DFT results

MoSi6PSe8S8 [P1]
functional: r2SCAN+rVV10
magnetic moment: 0.1 μB per atom

Ba3ScZr2O8F [P4mm]
functional: HSE06
magnetic moment: 0.0 μB per atom

PbBi2CdMn4Al2O16 [Pm]
functional: r2SCAN+rVV10
magnetic moment: 0.0 μB per atom

Mg16ReAs7N24 [Pm]
functional: r2SCANh
magnetic moment: 0.0 μB per atom

NaSr14B5N15 [P4/m]
functional: r2SCAN
remark: the magnetic order is undecided
magnetic moment: 0.0 μB per atom

Ba4Zr3O9(TeO3) [R3m]
functional: r2SCANh
magnetic moment: 0.0 μB per atom

Zr11Sn2N10 [R-3m]
functional: r2SCAN
magnetic moment: 0.0 μB per atom

Ca2Y2O5 [R-3m]
functional: r2SCAN+rVV10
magnetic moment: 0.0 μB per atom